DFT results

## S-modified Mo(100) (7.6 S nm⁻² added to the bare surface), recoil ejection of S from the surface, single recoil event of 5.938 eV, outermost S knocked outward at 0° to the surface normal, 5 S-Mo bonds to the substrate, 0.79 nm² supercell at 0 K
r2SCAN molecular dynamics results
magnetic moment within the S's atomic spheres (at 9 fs): 0.00 μB
magnetic moment within the S's atomic spheres (at 19.42 fs): 0.00 μB
magnetic moment within the S's atomic spheres (at 32.62 fs): 0.00 μB
magnetic moment within the S's atomic spheres (at 47.56 fs): 0.75 μB
magnetic moment within the S's atomic spheres (at 71.45 fs): 0.87 μB
magnetic moment within the S's atomic spheres (at 101.17 fs): 0.94 μB